First-principles data

We ran GW (G0W0 from PBE) on GaAlSb2 (P3m1) and found that its computed bandgap energy is 0.74 eV.

We ran PBEsol on perovskite lanthanum lutetium oxide (biaxially strained by +1.6% in the (010) plane) and found that its a is 6.075 Å, its length of lattice vector b is 8.200 Å, its length of lattice vector c is 5.876 Å, its density ρ is 8.211 g/cc, its mean nearest-neighbor separation is 2.240 Å and its shortest La–X distance (X in the first shell) is 2.360 Å.